DFT results

HSE06 on r2SCAN geometries gives an O atom (bonded to 2 Ga and 2 Zn; 2.97 Å from the defect) at an O vacancy (charge +2; the missing O was bonded to 2 In and 2 Zn; nearest metals Zn at 2.1 Å, In at 2.3 Å, In at 2.4 Å, Zn at 2.6 Å and Ga at 3.2 Å) in InGaZnO4 with an amorphous structure (remark: such values missed their lab check; a learned potential made the glass) an oxygen-17 quadrupolar coupling C_Q of 2.74 MHz.